Calculated properties

initially clean Mo(110) with 7.2 Cl atoms added per nm², recoil ejection of MoCl from the surface, kick along the outward normal to the entire MoCl group with the ligands it shares with neighbours, 10 Mo–Mo, 1 Mo–Cl and 2 Cl–Mo surface bonds, Mo 1.90 Å beneath the top atom, cell area 0.84 nm², 0 K / PBEsol on r²SCAN geometries (remark: the same calculation in r2SCAN missed its lab check on differences between elements' cohesive energies) / energy required to fully detach neutral MoCl without re-optimisation of either fragment 9.85 eV
non-crystalline HfO$_2$ bearing 6.7 OH nm⁻², then with Cl in place of OH at 6.7 nm⁻², recoil ejection of HfCl4 from the surface, kick along the outward normal to the entire HfCl$_4$ group with the ligands it shares with neighbours, 2 Hf–O and 4 Cl–Hf surface bonds, Hf 2.37 Å beneath the top atom, cell area 1.19 nm², 0 K / PBEsol on r²SCAN geometries (remark: not checked against measurements; a learned potential made the glass) / energy required to fully detach neutral HfCl$_4$ without re-optimisation of either fragment 12.55 eV